Relaxed structures from a DFT study of Ga on In's site at the P core of the 90° Shockley partial in InP (F-43m)

They can include metastable forms and reference structures, such as a clean host or a free molecule. Learned potentials proposed many of the starting structures, and made any amorphous part.

The defect in the dipole's cell (GaIn287P288), relaxed in r2SCAN:
576
Lattice="20.4103 -20.5032 0.021 22.9027 20.5032 -0.0398 0 0 16.707" pbc="T T T"
P 11.417 -10.669 0.024
P 21.139 -7.263 0.002
P 28.307 -7.266 0
In 8.95 -6.366 0.016
In 23.549 -6.398 -0.001
In 30.706 -6.435 0.022
P 30.802 -3.868 0.014
P 8.849 -3.812 0.015
P 23.701 -3.836 -0.006
In 3.958 -2.978 0.006
In 18.934 -2.985 -0.004
In 1.106 0.427 0.004
In 8.184 0.405 0.035
P 36.871 2.907 0.011
P 22.072 2.993 -0.013
In 39.283 3.841 -0.023
In 17.377 3.9 -0.007
In 24.489 3.868 -0.014
P 17.441 6.444 0.002
P 24.599 6.423 -0.007
P 31.883 6.359 0.04
In 19.83 7.287 -0.007
In 27.019 7.268 0
In 34.307 7.25 -0.005
P 12.647 9.789 -0.016
P 19.838 9.839 0.002
P 27.052 9.829 -0.006
In 15.041 10.62 0.029
In 22.235 10.695 -0.01
In 29.472 10.686 0.008
P 29.438 13.248 -0.014
P 22.179 13.252 -0.016
In 17.373 14.059 0.02
In 24.584 14.105 -0.02
In 19.586 17.49 0.002
P 37.606 -3.887 0.13
P 3.529 -0.441 0.067
In 31.866 3.78 0.115
P 15.004 13.168 0.081
In 14.547 0.592 0.195
In 33.21 -3.107 0.292
P 33.964 -0.648 0.92
In 12.056 0.594 1.461
P 36.039 -0.768 1.765
P 12.754 -3.719 1.928
In 12.673 -6.297 2.03
P 30.067 -0.497 2.001
In 25.394 0.447 1.99
In 40.85 0.448 2.044
P 11.425 3.037 2.012
In 6.756 3.898 2.031
In 13.787 3.94 2.045
In 9.068 7.285 2.028
In 23.218 17.511 2.05
P 22.841 20.057 2.049
P 17.624 -17.508 2.093
In 20.035 -16.648 2.096
P 19.912 -14.095 2.094
P 27.085 -14.057 2.066
In 15.03 -13.268 2.1
In 22.319 -13.241 2.091
P 15.036 -10.689 2.094
P 22.286 -10.683 2.088
P 29.456 -10.673 2.075
In 31.867 -9.889 2.085
In 10.215 -9.762 2.117
In 17.464 -9.825 2.095
In 24.686 -9.821 2.087
P 17.519 -7.258 2.099
P 24.724 -7.264 2.085
P 31.864 -7.345 2.09
P 10.231 -7.176 2.103
In 19.946 -6.404 2.092
In 27.124 -6.421 2.083
P 27.237 -3.862 2.074
P 5.217 -3.815 2.107
P 20.104 -3.843 2.096
Ga 36.472 -3.145 2.092
In 22.529 -2.966 2.078
In 29.633 -3.037 2.089
In 7.643 -2.914 2.142
In 15.282 -2.928 2.058
P 15.909 -0.441 2.116
P 22.953 -0.425 2.056
In 4.782 0.431 2.132
In 18.282 0.425 2.106
P 4.391 2.978 2.071
P 18.508 2.983 2.081
P 25.71 2.995 2.061
In 35.541 3.72 2.087
In 28.163 3.827 2.073
In 20.899 3.858 2.081
P 35.507 6.316 2.072
P 21.003 6.416 2.084
P 28.243 6.394 2.082
P 13.84 6.474 2.08
In 30.677 7.241 2.133
In 16.245 7.261 2.091
In 23.404 7.282 2.084
P 16.244 9.806 2.113
P 23.435 9.842 2.082
P 30.706 9.822 2.097
In 18.631 10.665 2.093
In 25.846 10.7 2.082
P 18.582 13.217 2.094
P 25.809 13.261 2.072
In 20.968 14.084 2.076
In 28.226 14.129 2.078
P 20.832 16.638 2.059
In 34.248 -6.525 2.216
P 7.235 -0.376 2.253
P 33.033 2.879 2.25
P 34.292 -3.975 2.391
In 32.374 0.406 2.652
P 12.32 -0.419 3.854
In 28.843 0.427 4.034
In 37.087 0.393 3.98
P 30.685 -4.066 4.146
P 37.62 -3.842 4.064
In 11.645 -2.884 4.088
P 26.457 -0.437 4.127
P 39.569 -0.434 4.062
P 36.845 2.944 4.145
P 14.924 2.972 4.119
P 7.875 3.105 4.141
In 39.281 3.83 4.131
In 10.266 3.938 4.11
P 10.256 6.481 4.118
P 24.429 16.649 4.143
In 19.592 17.525 4.106
P 21.227 -17.518 4.183
In 23.628 -16.66 4.184
P 16.273 -14.112 4.181
P 23.507 -14.105 4.179
In 18.695 -13.25 4.18
In 25.902 -13.25 4.171
P 11.421 -10.68 4.196
P 18.677 -10.689 4.178
P 25.857 -10.697 4.173
In 28.254 -9.87 4.167
In 13.835 -9.767 4.173
In 21.091 -9.831 4.176
P 21.143 -7.272 4.174
P 28.256 -7.327 4.171
P 13.862 -7.183 4.152
In 30.669 -6.591 4.182
In 16.313 -6.364 4.183
In 23.548 -6.401 4.17
In 9.03 -6.236 4.195
P 16.435 -3.801 4.189
P 23.695 -3.844 4.165
P 9.064 -3.63 4.2
In 3.932 -2.99 4.186
In 18.903 -2.964 4.177
In 26.1 -2.984 4.159
P 3.536 -0.447 4.176
P 19.367 -0.433 4.234
In 1.133 0.434 4.153
In 14.717 0.399 4.192
In 21.796 0.44 4.175
P 29.358 2.948 4.183
P 22.088 2.992 4.164
In 17.312 3.83 4.161
In 24.505 3.86 4.154
P 31.88 6.35 4.244
P 17.408 6.39 4.179
P 24.616 6.422 4.165
In 34.31 7.236 4.167
In 12.653 7.289 4.166
In 19.801 7.254 4.172
In 27.035 7.283 4.167
P 12.641 9.829 4.172
P 19.824 9.811 4.176
P 27.079 9.852 4.166
In 15.05 10.614 4.208
In 22.221 10.679 4.17
In 29.502 10.735 4.176
P 22.17 13.236 4.164
P 29.507 13.316 4.16
In 17.372 14.092 4.157
In 24.572 14.094 4.158
In 31.85 3.77 4.333
P 15.025 13.153 4.263
In 8.359 0.586 4.382
In 32.977 -3.123 4.456
P 32.27 -0.64 5.123
In 10.845 0.587 5.651
P 30.191 -0.635 5.943
P 36.126 -0.5 6.14
In 29.612 -3.132 6.221
In 36.505 -3.049 6.228
In 40.819 0.435 6.152
In 25.367 0.462 6.244
P 11.431 3.037 6.174
In 20.89 3.844 6.249
In 13.821 3.857 6.221
In 28.13 3.857 6.245
P 13.835 6.414 6.236
In 9.065 7.274 6.22
P 18.572 13.23 6.24
P 25.798 13.244 6.245
In 20.959 14.1 6.243
In 28.214 14.106 6.242
P 20.798 16.658 6.204
In 23.195 17.522 6.218
P 22.846 20.074 6.195
P 17.597 -17.517 6.264
In 20.017 -16.66 6.268
P 19.902 -14.103 6.271
P 27.081 -14.067 6.274
In 22.311 -13.25 6.268
In 15.072 -13.224 6.269
P 15.053 -10.657 6.257
P 22.278 -10.691 6.267
P 29.449 -10.682 6.259
In 31.852 -9.88 6.287
In 10.218 -9.766 6.283
In 17.48 -9.814 6.264
In 24.678 -9.829 6.258
P 17.532 -7.254 6.256
P 24.712 -7.274 6.261
P 31.843 -7.339 6.297
P 10.231 -7.179 6.28
In 19.957 -6.402 6.261
In 27.115 -6.449 6.262
In 12.672 -6.299 6.264
P 27.213 -3.895 6.252
P 5.195 -3.845 6.265
P 20.112 -3.847 6.254
P 12.742 -3.715 6.27
In 22.535 -2.974 6.256
In 7.609 -2.922 6.266
In 15.25 -2.912 6.3
P 6.989 -0.434 6.315
P 22.961 -0.435 6.261
In 4.621 0.424 6.299
In 18.124 0.432 6.307
P 4.38 2.982 6.259
P 18.485 2.978 6.254
P 25.692 3.007 6.254
In 35.64 3.835 6.275
In 6.755 3.886 6.258
P 20.998 6.406 6.258
P 28.233 6.416 6.264
P 35.558 6.397 6.254
In 16.229 7.246 6.268
In 23.402 7.27 6.252
In 30.664 7.267 6.308
P 16.239 9.796 6.295
P 23.431 9.83 6.256
P 30.701 9.84 6.272
In 18.624 10.672 6.254
In 25.842 10.684 6.254
In 34.234 -6.533 6.365
P 15.663 -0.376 6.416
P 33.218 2.939 6.433
P 34.195 -3.989 6.477
In 33.848 0.466 6.823
P 10.573 -0.437 8.029
In 29.139 0.433 8.188
In 37.362 0.403 8.173
In 25.893 -13.203 8.346
P 25.872 -10.653 8.349
In 28.276 -9.822 8.344
P 13.896 -7.23 8.328
In 16.337 -6.395 8.35
P 37.681 -3.922 8.328
P 16.489 -3.841 8.345
P 23.707 -3.835 8.345
In 18.935 -2.985 8.35
In 26.116 -2.961 8.334
In 11.268 -2.905 8.261
P 19.369 -0.45 8.344
P 39.746 -0.453 8.284
P 26.652 -0.432 8.257
In 21.772 0.445 8.328
P 36.877 2.935 8.349
P 7.931 2.98 8.323
P 22.073 2.995 8.343
P 29.394 2.976 8.311
P 15.002 3.106 8.333
In 10.292 3.891 8.274
In 17.377 3.902 8.347
In 24.489 3.868 8.34
In 39.291 3.854 8.327
P 10.253 6.439 8.3
P 24.599 6.424 8.348
In 12.654 7.245 8.324
In 34.309 7.249 8.347
In 19.828 7.295 8.344
P 12.646 9.788 8.337
P 19.831 9.849 8.348
P 27.051 9.829 8.349
In 22.23 10.7 8.342
P 29.437 13.248 8.341
P 22.171 13.258 8.334
In 17.386 14.034 8.342
In 24.578 14.108 8.331
P 24.435 16.664 8.309
In 19.629 17.493 8.318
P 21.214 -17.522 8.359
In 23.613 -16.659 8.362
P 16.28 -14.091 8.363
P 23.509 -14.099 8.357
In 18.701 -13.237 8.362
P 11.418 -10.67 8.377
P 18.676 -10.676 8.358
In 13.844 -9.8 8.353
In 21.091 -9.822 8.355
P 21.141 -7.261 8.355
P 28.304 -7.267 8.353
In 8.949 -6.367 8.371
In 23.551 -6.397 8.351
In 30.704 -6.434 8.374
P 30.789 -3.867 8.357
P 8.847 -3.812 8.37
In 3.949 -2.98 8.358
P 3.528 -0.441 8.42
In 1.105 0.426 8.358
In 8.183 0.404 8.389
P 17.441 6.446 8.355
P 31.885 6.36 8.394
In 27.019 7.268 8.355
In 15.039 10.625 8.383
In 29.471 10.686 8.363
P 15.004 13.174 8.438
In 14.547 0.593 8.548
In 31.868 3.782 8.469
In 33.191 -3.087 8.634
P 33.936 -0.616 9.255
In 12.056 0.593 9.815
P 36.007 -0.628 10.1
P 12.754 -3.719 10.281
In 25.395 0.446 10.342
P 17.621 -17.506 10.446
In 20.034 -16.648 10.45
P 19.911 -14.094 10.447
P 27.08 -14.062 10.419
In 22.319 -13.241 10.445
P 15.037 -10.686 10.448
P 22.285 -10.684 10.441
P 29.446 -10.683 10.429
In 31.856 -9.904 10.439
In 17.465 -9.823 10.449
In 24.685 -9.822 10.441
P 31.843 -7.365 10.444
P 24.722 -7.266 10.438
In 19.948 -6.403 10.445
In 27.122 -6.423 10.436
In 12.673 -6.297 10.384
P 27.233 -3.864 10.426
P 20.108 -3.842 10.448
In 22.534 -2.966 10.43
In 29.629 -3.041 10.442
In 15.283 -2.927 10.411
P 30.058 -0.499 10.359
P 22.954 -0.425 10.409
In 40.846 0.449 10.396
P 4.388 2.975 10.425
P 11.425 3.037 10.365
P 18.508 2.985 10.434
P 25.712 2.994 10.415
In 35.546 3.72 10.437
In 28.166 3.825 10.426
In 6.753 3.894 10.385
In 13.787 3.939 10.399
In 20.898 3.863 10.435
P 35.509 6.316 10.425
P 21 6.423 10.437
P 28.244 6.392 10.436
P 13.84 6.474 10.433
In 9.063 7.277 10.381
In 16.244 7.262 10.444
In 23.402 7.286 10.437
P 23.43 9.846 10.435
In 18.63 10.67 10.445
In 25.842 10.702 10.435
P 18.575 13.224 10.445
P 25.802 13.264 10.426
In 20.963 14.089 10.429
In 28.221 14.129 10.431
P 20.824 16.644 10.413
In 23.214 17.511 10.404
P 22.837 20.058 10.402
In 15.031 -13.265 10.454
In 10.217 -9.765 10.471
P 17.52 -7.256 10.453
P 10.232 -7.178 10.457
P 5.208 -3.815 10.461
In 36.515 -3.142 10.454
In 7.636 -2.916 10.495
P 15.909 -0.441 10.469
In 4.779 0.429 10.486
In 18.282 0.427 10.459
In 30.678 7.239 10.488
P 16.243 9.808 10.466
P 30.706 9.821 10.451
In 34.223 -6.543 10.572
P 7.233 -0.377 10.607
P 33.036 2.883 10.607
P 34.168 -4.005 10.756
In 32.359 0.415 11.007
P 12.321 -0.42 12.207
In 11.644 -2.884 12.441
P 39.562 -0.439 12.412
In 28.837 0.427 12.391
In 37.086 0.423 12.352
P 21.224 -17.52 12.537
In 23.626 -16.662 12.538
P 16.275 -14.106 12.536
P 23.504 -14.107 12.533
In 25.9 -13.253 12.525
In 18.697 -13.247 12.534
P 18.677 -10.687 12.532
P 25.852 -10.7 12.527
In 28.249 -9.874 12.521
In 13.835 -9.768 12.527
In 21.091 -9.831 12.53
P 21.143 -7.272 12.528
P 28.249 -7.332 12.526
P 13.862 -7.184 12.506
In 30.661 -6.596 12.538
In 16.313 -6.364 12.536
In 23.548 -6.402 12.524
In 9.029 -6.237 12.547
P 30.646 -4.071 12.516
P 16.436 -3.801 12.542
P 23.695 -3.845 12.519
In 3.923 -2.991 12.542
In 18.904 -2.964 12.53
In 26.101 -2.986 12.515
P 3.533 -0.448 12.53
P 26.452 -0.439 12.482
In 1.13 0.432 12.507
In 14.718 0.399 12.546
In 21.797 0.44 12.527
P 29.359 2.947 12.538
P 14.924 2.972 12.472
P 22.088 2.993 12.516
P 36.847 2.966 12.509
P 7.874 3.103 12.495
In 17.312 3.831 12.515
In 39.287 3.838 12.488
In 10.265 3.936 12.464
In 24.505 3.86 12.506
P 17.408 6.391 12.532
P 24.615 6.423 12.516
P 10.255 6.478 12.472
In 34.312 7.232 12.522
In 12.652 7.284 12.521
In 19.798 7.261 12.527
In 27.034 7.283 12.519
P 12.639 9.824 12.525
P 19.818 9.82 12.535
P 27.078 9.852 12.517
In 22.216 10.683 12.525
In 29.501 10.734 12.529
P 22.163 13.241 12.521
P 29.506 13.316 12.512
In 17.388 14.049 12.544
In 24.567 14.096 12.513
P 24.416 16.651 12.505
In 19.628 17.523 12.494
P 11.422 -10.683 12.551
P 37.691 -3.898 12.578
P 9.062 -3.631 12.552
P 19.368 -0.432 12.586
P 31.881 6.348 12.601
In 15.047 10.61 12.562
P 15.024 13.149 12.613
In 8.358 0.584 12.735
In 31.853 3.768 12.692
In 32.931 -3.125 12.835
P 32.263 -0.636 13.486
In 10.844 0.586 14.004
P 30.183 -0.633 14.303
P 36.132 -0.509 14.501
In 40.814 0.432 14.503
P 11.431 3.036 14.528
P 22.843 20.073 14.55
P 17.596 -17.52 14.62
In 20.015 -16.662 14.623
P 19.9 -14.105 14.625
P 27.08 -14.068 14.627
In 22.31 -13.252 14.623
In 15.071 -13.226 14.625
P 15.053 -10.659 14.612
P 22.277 -10.692 14.621
P 29.447 -10.683 14.612
In 31.851 -9.883 14.639
In 10.218 -9.767 14.636
In 17.479 -9.815 14.618
In 24.676 -9.83 14.613
P 17.532 -7.255 14.61
P 24.71 -7.275 14.616
P 31.842 -7.343 14.65
P 10.231 -7.18 14.632
In 27.112 -6.45 14.618
In 19.956 -6.403 14.615
In 12.672 -6.3 14.618
P 27.203 -3.896 14.616
P 5.195 -3.845 14.617
P 20.111 -3.848 14.607
P 12.742 -3.716 14.623
In 29.599 -3.128 14.596
In 22.534 -2.974 14.609
In 7.609 -2.922 14.618
P 22.959 -0.435 14.614
In 25.365 0.462 14.598
P 4.38 2.981 14.612
P 18.485 2.978 14.607
P 25.691 3.006 14.606
In 20.889 3.844 14.6
In 35.638 3.829 14.645
In 6.755 3.885 14.611
In 13.821 3.855 14.575
In 28.129 3.857 14.597
P 13.834 6.413 14.591
P 20.998 6.406 14.609
P 28.233 6.417 14.616
P 35.558 6.392 14.614
In 16.229 7.244 14.622
In 9.065 7.273 14.573
In 23.402 7.27 14.604
P 16.239 9.794 14.648
P 23.431 9.83 14.608
P 30.701 9.84 14.624
In 18.624 10.667 14.626
In 25.842 10.684 14.606
P 18.574 13.225 14.638
P 25.798 13.244 14.597
In 20.96 14.099 14.607
In 28.213 14.106 14.595
P 20.795 16.657 14.605
In 23.193 17.521 14.593
In 34.233 -6.539 14.716
In 36.503 -3.056 14.674
In 15.25 -2.912 14.653
P 6.989 -0.434 14.669
In 4.621 0.423 14.652
In 18.124 0.432 14.66
In 30.664 7.267 14.662
P 34.187 -3.996 14.83
P 15.663 -0.376 14.769
P 33.219 2.926 14.794
In 33.858 0.45 15.191
P 10.573 -0.437 16.382
In 29.136 0.437 16.544
In 11.269 -2.904 16.613
P 39.749 -0.455 16.639
P 26.65 -0.43 16.613
In 37.356 0.369 16.556
In 10.292 3.892 16.628
P 21.216 -17.522 16.712
In 23.614 -16.659 16.716
P 16.275 -14.101 16.718
P 23.51 -14.099 16.711
In 18.697 -13.242 16.716
In 25.894 -13.202 16.7
P 18.674 -10.68 16.712
P 25.873 -10.652 16.703
In 13.843 -9.8 16.707
In 21.089 -9.824 16.709
In 28.278 -9.821 16.699
P 13.895 -7.23 16.682
In 16.336 -6.395 16.703
P 16.488 -3.842 16.698
In 26.109 -2.959 16.695
P 19.369 -0.451 16.697
In 21.771 0.444 16.681
P 7.932 2.981 16.677
P 29.391 2.978 16.665
P 15.002 3.106 16.687
P 10.253 6.44 16.654
In 12.654 7.246 16.678
P 24.447 16.661 16.669
